Compound  Space group  Case  Method  Mean outward displacement of first-shell atoms from the defect site [Å]  Displacement d_max of the most displaced host atom [Å]
trigonal HfZr3Sb2P2  P3m1  Va_Zr^0 defect (site 1 of 3), 32-atom supercell  DFT (r2SCAN)  -0.034  0.067